Q: What does PBEsol (partly with r2SCAN force constants) + T-matrix and Boltzmann transport give for interstitial Ni in wurtzite AlN [P63mc] (charge +1, 1 unpaired electron, no free-carrier scattering, averaged over directions) (remark: the same calculation in r2SCAN missed its lab check on dopants that give free carriers; the defect's scattering is probably a little low; leaves out scattering by the defect's spin or reorientation; sensitive to a small gap between the defect's levels)?
A: The number density of defects degrading the 300 K lattice thermal conductivity by 10% is 2.5e+18 cm⁻³ and the number density of defects degrading the 300 K lattice thermal conductivity by 50% is 3.9e+19 cm⁻³.

Q: What does LAK with a full core hole on r2SCAN geometries give for an O atom (neighbours Ga at 1.84 Å (which has 4 O), Zn at 1.87 Å (4 O), In at 2.19 Å (6 O); 2.65 Å from the defect) at an O vacancy (charge +2; the missing O was bonded to 2 In and 1 Zn; nearest metals In at 2.3 Å, In at 2.5 Å, Zn at 2.8 Å, Ga at 2.9 Å and Ga at 3.0 Å) in a-InGaZnO (In:Ga:Zn = 2:1:3) (remark: such values missed their lab check; a learned potential made the glass)?
A: The O K-edge XANES onset shift (same atom, with defect minus without) is -0.47 eV and the O K-edge XAS centroid shift vs. the same atom in the defect-free structure is 0.33 eV.

Task: estimate the RPBE result for Mn/Re(0001) (single adatom, B step, triangular microfacet).
Answer: total-energy difference, adatom at the base of the step minus adatom on the terrace -0.400 eV

Task: estimate the PBEsol result for S diffusion along the Σ17 (410)[001] symmetric tilt grain boundary in fcc Cu (remark: the same calculation in r2SCAN missed its lab check).
Answer: diffusion activation energy along [001], including any defect formation 0.64 eV and diffusion activation energy along [1-40], including any defect formation 1.43 eV

Q: What does HSE06 give for V_O near the Al2SiO5/GaN(0001) interface (0.8 Å into the amorphous Al2SiO5 from interface 1, the Ga face, (0001), of GaN against Al2SiO5, total charge 0, reaction: the O vacancy + H2 → 2 H on its cations) (remark: one path at one site in one model; not checked against measurements)?
A: The reverse reaction barrier is 1.23 eV.

Task: estimate the r2SCAN ΔSCF on HSE06 geometries result for a Si atom (bonded to 3 O at 1.62 to 1.65 Å and 1 Si at 2.58 Å; 1.3 Å from the defect's centre; 1.2 Å into the amorphous SiO2 from the interface) at an O vacancy (charge 0; 0.7 Å into the amorphous SiO2 from the interface) in a stack of SiO2 on Si0.5Ge0.5(001) biaxially strained to the Si lattice constant (remark: atoms' shifts narrowly missed their lab check; one small model of the interface; the alloy is an ordered stand-in; the frozen core made Si's shifts 12% too large in test molecules; includes this model's interface dipole).
Answer: Si 2p binding energy shift referenced to the average in the interior of defect-free Si0.5Ge0.5 2.97 eV

Task: estimate the r2SCAN result for ZnO (P63mc) with V on 2.78% of the Zn sites (1.2×10²¹ cm⁻³) (periodic array of neutral dopants, at the undoped r2SCAN lattice, no spin-orbit coupling) (remark: not checked against measurements).
Answer: percentage contribution of vanadium to the conduction band minimum (CBM) 0.9 % and CB edge exchange splitting (minority spin minus majority spin) 0.016 eV

Q: What does transition-state theory on RPBE give for an individual Ta adatom on Co(0001) at +3% (tensile) in-plane biaxial strain (remark: not checked against measurements)?
A: The single-path hopping rate in the most favourable direction at 25 °C is 1.7e+07 s⁻¹, the single-path hopping rate in the most favourable direction at 100 °C is 1.8e+08 s⁻¹, the single-path hopping rate in the most favourable direction at 250 °C is 2.7e+09 s⁻¹ and the single-path hopping rate in the most favourable direction at 400 °C is 1.2e+10 s⁻¹.

Q: What does HSE06 give for interstitial W in zinc-blende SiGe [F-43m] (an ordered alloy, charge +1, spin 1/2, about C3v symmetry, nucleus: Ge with 4 Si at 2.40 Å, 4.92 Å from the atom with the most spin) (remark: sensitive to the k-mesh)?
A: The ∫(ρ↑ − ρ↓) dV over the atom's Voronoi cell is 0.063 electrons, the net s-electron spin within the atom's projector augmented-wave sphere is 0.007 electrons, the PAW-sphere p spin population of the atom is 0.040 electrons and the d-projected spin magnetization within the atom's PAW sphere is 0.001 electrons.

Task: estimate the r2SCAN+rVV10 result for the N2/β-Si3N4(0001) adsorption system, bare surface (intact molecule, surface coverage 0.67 nm^-2) (remark: the surface is metastable, as it has a lower form).
Answer: energy cost of deforming the surface to its adsorbed geometry 0.09 eV, adsorbate deformation energy 0.00 eV, interaction energy between the deformed adsorbate and the deformed surface -0.71 eV, ΔEc,nl on adsorption (nonlocal dispersion term) -0.13 eV, zero-point vibrational energy difference upon adsorption 0.06 eV and highest harmonic wavenumber of the adsorbate 2401 cm^-1

Task: estimate the harmonic transition-state theory on r2SCAN+rVV10//rev-vdW-DF2 result for Cl loss from adsorbed Al(CH3)2Cl to give Al(CH3)2* and Cl* on the Al/Ni termination of NiAl(110) after preadsorption of 7.5 CH3/nm² (surface cell area 0.94 nm²) (remark: the same calculation in rev-vdW-DF2 missed its lab check on clean surfaces' barriers; an adsorbed state may be short-lived; the layer has a lower arrangement that the search missed; the barrier may be far too high, as the path may not begin at the reactant's lowest pose; the layer rearranges into a higher form than its reference, and a lower one may exist).
Answer: log10 of the forward rate coefficient in s⁻¹ at 200 °C 1.3, log10 of the forward rate coefficient in s⁻¹ at 300 °C 2.8 and log10 of the forward rate coefficient in s⁻¹ at 400 °C 3.9

Q: What does r2SCAN give for a Ga atom (bonded to 5 O; to 4 O without the defect; 3.62 Å from the defect) at an O vacancy holding one H (charge +1; as H on metal; the missing O was bonded to 3 Ga; nearest metals Ga at 1.5 Å, Ga at 1.9 Å, Ga at 3.4 Å, Ga at 3.6 Å and Ga at 3.6 Å) in amorphous InGaO_x (In/Ga = 1/5) (remark: not checked against measurements; a learned potential made the glass; includes a lasting rearrangement of the glass; without the cell's charged background, about 0.2 eV higher per unit of positive charge; with the core hole its sign may differ)?
A: The ΔEB(Ga 1s, initial state) with respect to the pristine-film Ga average is -0.11 eV and the Ga 1s binding energy shift in the initial-state approximation, relative to the same atom without the defect is -0.09 eV.

Q: What does ωB97M-V//r2SCAN+rVV10 give for the reaction Zr* + 4 F* + 2 NMe3(g) → ZrF4(NMe3)2(g) at the added Zr atom (originally bonded to 6 F) on β-ZrF4(100) decorated with a single ZrF4 unit (1.54 nm² surface cell) (remark: not checked against measurements)?
A: The overall reaction energy, normalized per atom removed is -0.16 eV.

Q: What does r2SCAN molecular dynamics give for the recoil ejection of TiF from the surface of fluorinated anatase TiO2(101), with 5.2 terminal F and 5.2 bridging F per nm² (kick along the outward normal to the group TiF as a whole with ligands that it shared with its neighbours, which has 5 Ti-O and 1 F-Ti bonds to the surface and whose Ti lies 2.80 Å below the highest atom, 1.16 nm² cell at 0 K, one trajectory after a recoil of 24.8 eV)?
A: The increase in potential energy at t = 58.51 fs is 11.35 eV, the increase in potential energy at t = 73.94 fs is 11.00 eV, the increase in potential energy at t = 89.27 fs is 13.38 eV, the increase in potential energy at t = 109.56 fs is 12.21 eV and the increase in potential energy at t = 130.07 fs is 11.49 eV.

Task: estimate the r2SCAN result for Si on Zn's site in ZnTe [F-43m] (neutral, Si relaxed off the site, like an interstitial beside a vacancy).
Answer: minimum principal value of the onsite force-constant tensor Φii of the silicon atom 3.9 eV/Å², Si self-force constant in the principal direction of intermediate stiffness 6.3 eV/Å² and on-site force constant of Si along the stiffest direction 6.3 eV/Å²

Task: estimate the rev-vdW-DF2 on r2SCAN+rVV10 geometries result for the reaction Al-O + H2 → Al-H + H-O of one molecule with one Al-O bond in vitreous HfAl2O5 (lowest-lying among such bonds considered) (remark: barely checked against measurements; a learned potential made the glass; probably about 0.2 eV too low, to judge by coupled cluster on molecules; the search is unsure in glasses with a metal; includes a lasting rearrangement of the glass).
Answer: ΔE‡ (relative to the separated gas molecule and glass) 0.97 eV